r²SCAN predicts that Y4MgS2 (No. 63) (remark: the magnetic order is undecided) has a net magnetic moment μ of 0.07 μ_B/atom.

r²SCAN gives Y16W7ReO48 (No. 1) (remark: the magnetic order is undecided) a net magnetic moment μ of 0.01 μ_B/atom.

r²SCAN predicts that Hf6ON (No. 148) has a net magnetic moment μ of 0.00 μ_B/atom.

r²SCAN predicts that RbBi4Cu3W8O32 (No. 2) has a net magnetic moment μ of 0.00 μ_B/atom.

HSE06 gives MgBe2N2 (No. 164) a net magnetic moment μ of 0.00 μ_B/atom.

r²SCAN predicts that Pt5CdSi (No. 123) has a net magnetic moment μ of 0.00 μ_B/atom.

r²SCAN gives ScNiIn (P-62m) a net magnetic moment μ of 0.00 μ_B/atom.

r2SCAN+rVV10 gives ordered PbTe0.2S0.8 (No. 166) a net magnetic moment μ of 0.00 μ_B/atom.

PBEsol gives Li2BaAu3 (No. 63) a net magnetic moment μ of 0.00 μ_B/atom.

r²SCAN gives Sc8C3N (No. 166) a net magnetic moment μ of 0.00 μ_B/atom.

r²SCAN gives Sr7MnAl16Si16O64 (No. 147) (remark: the magnetic order is undecided) a net magnetic moment μ of 0.05 μ_B/atom.

r²SCAN gives Y7MoNi8Bi8 (No. 216) a net magnetic moment μ of 0.12 μ_B/atom.